Na₂CrF₄(010) surface (P2₁/c), 4.7 Å thick
functional: GGA-PBEsol
surface energy: 0.27 J/m2